DFT results

bare Si(111), with adatoms and rest atoms (2×2), surface Si atom (bonded to 3 Si, and to O of the adsorbate; 1.1 Å below the adsorbate-free surface's top heavy atom) beside reacted MoO2Cl2 (split into ClMoO2 (on Si) and Cl (on Si)), coverage 0.65 per nm² / r²SCAN ΔSCF on r²SCAN+rVV10 geometries (remark: its lab check passed, but had no case like this; the real surface's full reconstruction is left out; other products may be lower; less sure, as electrons probably drifted into a level that the hole pulls down) / Si 2p3/2 binding energy (referenced to the vacuum level of the adsorbate-free surface, calibrated to one measured line): 104.96 eV / Si 2p3/2 chemical shift referenced to the substrate's own Si 2p3/2 line: 0.89 eV / ΔBE_final(Si 2p3/2) vs. substrate peak: 0.23 eV